Calculated properties

a-InGaZnO4 cooled at a rate of 3 × 10¹² K/s, In atom (neighbours O at 2.11, 2.12, 2.18 and 2.47 Å; H at 1.76 Å; nearest metal Zn at 3.30 Å; 1.76 Å from the defect) at an O vacancy holding two H (charge 0; as two H on metals; the missing O was bonded to 1 In, 1 Ga and 2 Zn; nearest metals Ga at 1.9 Å, Zn at 2.2 Å, In at 2.4 Å, Zn at 2.5 Å and Ga at 3.5 Å); HSE06 on r2SCAN geometries (remark: such values missed their lab check, which had only other elements; a learned potential made the glass); C_Q (e²qQ/h) of ¹¹⁵In: 418 MHz; EFG asymmetry parameter η: 0.24